First-principles data

At the DFT (r2SCAN) level, the (100) surface plane of Ti2IrGe2 (space group P4/mnc, #128) (12.8 Å thick film) shows a surface energy γ of 1.56 J/m².
According to DFT (r2SCAN), the (100) surface plane of In2BiO5 (space group C2/c, #15) (10.3 Å thick film) (remark: doubtful: the cells may differ in a second way, such as a distortion that only some of them made, so their differences needn't come from the stated change) has a surface energy γ of 1.20 J/m².
At the hybrid DFT (HSE06) level, the (010) surface plane of Cd4HgS5 (space group Imm2, #44) (10.3 Å thick film) shows a surface energy γ of 0.39 J/m².
At the DFT (r2SCAN) level, the (001) surface plane of Nb2Sn (space group I4/mmm, #139) (13.6 Å thick film) shows a surface energy γ of 3.26 J/m².
At the HISS level, the (10-10) surface plane of La3NiSn (space group P63/mmc, #194) (12.8 Å thick film) (remark: doubtful: it includes the strain energy of another functional's geometry) shows a surface energy γ of 0.63 J/m².
According to SevenNet-l3i5 (machine-learned potential), the (110) surface plane of Mn3Co (space group P4/mmm, #123) (3.9 Å thick film) has a surface energy γ of 1.82 J/m².
According to DFT (r2SCAN), the (110) surface plane of HfFe2Ge (space group Fm-3m, #225) (12.5 Å thick film) (remark: doubtful: the run may have ended in a false, metastable or unconverged electronic or spin state) has a surface energy γ of 2.10 J/m².
According to hybrid DFT (HSE06), the (100) surface plane of FrTl2Cl3 (space group I4/mmm, #139) (4.7 Å thick film) has a surface energy γ of 0.10 J/m².